| crystal | system | functional | remark | partial charge of the reacting Ru atom at the transition state from Bader analysis [e] | partial charge of the reacting C atom at the transition state from Bader analysis [e] | partial charge of the reacting H atom at the transition state from Bader analysis [e] |
|---|---|---|---|---|---|---|
| clean Ru(0001) | reaction Ru(tmm)(CO)3 → C7H5O3Ru* + H* (by C-H scission; Ru(tmm)(CO)3 = tricarbonyl(trimethylenemethane)ruthenium) at a full inhibitor layer of butanal (bound by butanal → C4H7O* + ½ H2; 3.8 per nm²), less one molecule per cell,, in-plane cell area 1.57 nm² | r2SCAN+rVV10 | an unconfirmed saddle; the inhibitors move aside, over an unknown barrier | 0.09 | -0.36 | -0.03 |